Computed values

Calculations on β-MnNi (ε = +4.5% along [111], all other strain components zero) with DFT (LDA) yield a density of states within about 0.2 eV of the Fermi level of 0.735 states/eV per atom, a mean Fermi velocity of 3.433 10⁵ m/s, a spin polarisation near the Fermi level of -63.94 %, a largest spin moment on one atom of 3.637 μB, an energy relative to the unstrained cell of 22.69 meV/atom and a uniaxial stress, positive in tension of 13.21 GPa.

With DFT-PBEsol, we obtain for HfTi3C2As2 (P3m1) a density of states within about 0.2 eV of the Fermi level of 0.601 states/eV per atom, a shear modulus (Hill average) of 83.86 GPa, a Young's modulus (Hill average) of 217.8 GPa, an elastic constant C11 of 240.8 GPa, an elastic constant C12 of 151.7 GPa and an elastic constant C13 of 132.2 GPa.

With DFT (LDA), we obtain for TiW (P4_2/mmc) a density of states within about 0.2 eV of the Fermi level of 1.101 states/eV per atom.

Calculations on Al2Co3Mo3 (R32) (at 4 GPa) with DFT-PBEsol yield a density of states within about 0.2 eV of the Fermi level of 0.845 states/eV per atom.

Calculations on Ta2FeCoPt4 (Cmmm) with DFT-r2SCAN yield a density of states within about 0.2 eV of the Fermi level of 0.479 states/eV per atom, a spin polarisation near the Fermi level of -46.96 % and a largest spin moment on one atom of 2.707 μB.

With DFT (LDA), we obtain for TaNbGe (Fmmm) (+2% uniaxial strain along [001]) a density of states within about 0.2 eV of the Fermi level of 0.675 states/eV per atom, an energy relative to the unstrained cell of 5.518 meV/atom and a uniaxial stress, positive in tension of 5.129 GPa.

With OFR2, we obtain for As3CuHf2 (P-4m2) (at the lattice parameters of CuHf2Sb3) a density of states within about 0.2 eV of the Fermi level of 0.416 states/eV per atom.

Calculations on C2NTi3 (I4/mmm) with DFT-r2SCAN yield a density of states within about 0.2 eV of the Fermi level of 0.250 states/eV per atom, a Drude plasma energy (mean over directions) of 5.323 eV, a Drude plasma energy (in the basal plane) of 5.298 eV, a Drude plasma energy (along c) of 5.373 eV, a resistivity times mean free path, ρλ (mean over directions) of 11.89 10⁻¹⁶ Ω m² and a resistivity times mean free path, ρλ (in the basal plane) of 11.96 10⁻¹⁶ Ω m².

With mBEEF, we obtain for Ta3Ti2 (I4/mmm) a density of states within about 0.2 eV of the Fermi level of 1.804 states/eV per atom.

With HSEsol, we obtain for Al3Cu2ScZnZr2 (Amm2) a density of states within about 0.2 eV of the Fermi level of 0.234 states/eV per atom.

With r2SCAN+D4, we obtain for F2Rb (I4/mmm) a density of states within about 0.2 eV of the Fermi level of 1.361 states/eV per atom and a mean Fermi velocity of 1.270 10⁵ m/s.

Calculations on LiO8 (P-1) with DFT-PBEsol yield a density of states within about 0.2 eV of the Fermi level of 0.325 states/eV per atom.